DFT results

SrSc2Pt3 (P4/mmm); r2SCAN; volume per atom: 20 Å^3/atom
CuMgV2O7 (Cc); r2SCAN; volume per atom: 13 Å^3/atom